formula  symmetry  functional  result
Sc3PTe2  C2/m  r²SCAN  Te 5p electron count per atom (filled states) 4.7; DOS-weighted average of E − E_F over occupied Te 5p states -4.03 eV
BaYFe4O7  C2  r2SCAN+U  O 2p electron count per atom (filled states) 5.2; centroid of the occupied O 2p PDOS (E_VBM = 0) -4.03 eV
tetragonal Hf-Rh-Zn-Al compound HfRh4Zn2Al  #123  r²SCAN  Hf 5d electron count per atom (filled states) 3.0; DOS-weighted average of E − E_F over occupied Hf 5d states -3.21 eV; Rh 4d electron count per atom (filled states) 8.5; DOS-weighted average of E − E_F over occupied Rh 4d states -2.62 eV; Zn 3d electron count per atom (filled states) 10; DOS-weighted average of E − E_F over occupied Zn 3d states -7.10 eV
La4Rh7Bi6  Im-3m  r²SCAN  La 5d electron count per atom (filled states) 2.2; DOS-weighted average of E − E_F over occupied La 5d states -2.82 eV; La 4f electron count per atom (filled states) 0.2; DOS-weighted average of E − E_F over occupied La 4f states -2.13 eV; Rh 4d electron count per atom (filled states) 8.4; DOS-weighted average of E − E_F over occupied Rh 4d states -2.33 eV
Cs6Pb2O5  P-1  r2SCAN+rVV10  Cs 5p electron count per atom (filled states) 5.9; centroid of the occupied Cs 5p PDOS (E_VBM = 0) -8.32 eV; Pb 6s electron count per atom (filled states) 1.5; centroid of the occupied Pb 6s PDOS (E_VBM = 0) -6.27 eV; Pb 6p electron count per atom (filled states) 1.5; centroid of the occupied Pb 6p PDOS (E_VBM = 0) -1.83 eV
monoclinic potassium thallium fluoride K3TlF6  #14  r²SCAN  K 3p electron count per atom (filled states) 6.0; centroid of the occupied K 3p PDOS (E_VBM = 0) -9.55 eV; Tl 6s electron count per atom (filled states) 0.6; centroid of the occupied Tl 6s PDOS (E_VBM = 0) -4.06 eV; Tl 6p electron count per atom (filled states) 0.5; centroid of the occupied Tl 6p PDOS (E_VBM = 0) -1.94 eV
Mg4RhPd  P4/mmm  r²SCAN  Rh 4d electron count per atom (filled states) 8.9; DOS-weighted average of E − E_F over occupied Rh 4d states -2.10 eV; Pd 4d electron count per atom (filled states) 9.7; DOS-weighted average of E − E_F over occupied Pd 4d states -3.25 eV
orthorhombic V-Rh-Ir-Pt compound VRhIrPt  #47  r²SCAN  V 3d electron count per atom (filled states) 3.8; DOS-weighted average of E − E_F over occupied V 3d states -2.52 eV; Rh 4d electron count per atom (filled states) 8.2; DOS-weighted average of E − E_F over occupied Rh 4d states -3.29 eV; Ir 5d electron count per atom (filled states) 7.9; DOS-weighted average of E − E_F over occupied Ir 5d states -3.55 eV
monoclinic Pd-Ag compound Pd2Ag3  #11  r²SCAN  Pd 4d electron count per atom (filled states) 9.5; DOS-weighted average of E − E_F over occupied Pd 4d states -2.10 eV; Ag 4d electron count per atom (filled states) 9.9; DOS-weighted average of E − E_F over occupied Ag 4d states -4.48 eV
hexagonal yttrium tin arsenide Y10Sn3As3  #189  r²SCAN  Y 4d electron count per atom (filled states) 2.1; DOS-weighted average of E − E_F over occupied Y 4d states -1.97 eV; Sn 5s electron count per atom (filled states) 1.3; DOS-weighted average of E − E_F over occupied Sn 5s states -7.82 eV; Sn 5p electron count per atom (filled states) 3.2; DOS-weighted average of E − E_F over occupied Sn 5p states -2.31 eV
monoclinic Hf-Zn-Ga compound Hf3Zn2Ga4  #12  r²SCAN  Hf 5d electron count per atom (filled states) 3.3; DOS-weighted average of E − E_F over occupied Hf 5d states -2.66 eV; Zn 3d electron count per atom (filled states) 9.9; DOS-weighted average of E − E_F over occupied Zn 3d states -8.11 eV; Ga 4s electron count per atom (filled states) 1.1; DOS-weighted average of E − E_F over occupied Ga 4s states -7.82 eV
tetragonal In3CuP2Te2  #115  r2SCAN+rVV10  Cu 3d electron count per atom (filled states) 9.8; centroid of the occupied Cu 3d PDOS (E_VBM = 0) -2.20 eV; In 5s electron count per atom (filled states) 1.1; centroid of the occupied In 5s PDOS (E_VBM = 0) -6.68 eV; In 5p electron count per atom (filled states) 1.7; P 3p electron count per atom (filled states) 3.8
triclinic VCsH2Br8  #2  r2SCAN+rVV10  Cs 5p electron count per atom (filled states) 6.0; centroid of the occupied Cs 5p PDOS (E_VBM = 0) -6.80 eV; V 3d electron count per atom (filled states) 3.5; centroid of the occupied V 3d PDOS (E_VBM = 0) -2.90 eV; H 1s electron count per atom (filled states) 0.6; centroid of the occupied H 1s PDOS (E_VBM = 0) -5.13 eV
orthorhombic barium cadmium uranium sulfide Ba2CdUS5  #36  r2SCAN+rVV10  Ba 5p electron count per atom (filled states) 6.0; centroid of the occupied Ba 5p PDOS (E_VBM = 0) -13.01 eV; Cd 4d electron count per atom (filled states) 10; centroid of the occupied Cd 4d PDOS (E_VBM = 0) -8.82 eV; U 6d electron count per atom (filled states) 2.4; U 5f electron count per atom (filled states) 2.9
HfTaNb2  P4/mmm  r²SCAN  Hf 5d electron count per atom (filled states) 2.9; DOS-weighted average of E − E_F over occupied Hf 5d states -1.49 eV; Ta 5d electron count per atom (filled states) 4.0; DOS-weighted average of E − E_F over occupied Ta 5d states -1.73 eV; Nb 4d electron count per atom (filled states) 4.3; DOS-weighted average of E − E_F over occupied Nb 4d states -1.64 eV
monoclinic mercury vanadium chloride HgV2Cl4  #12  r2SCAN+U+rVV10  Hg 5d electron count per atom (filled states) 10; centroid of the occupied Hg 5d PDOS (E_VBM = 0) -4.63 eV; V 3d electron count per atom (filled states) 3.7; centroid of the occupied V 3d PDOS (E_VBM = 0) -1.43 eV; Cl 3p electron count per atom (filled states) 5.5; centroid of the occupied Cl 3p PDOS (E_VBM = 0) -4.45 eV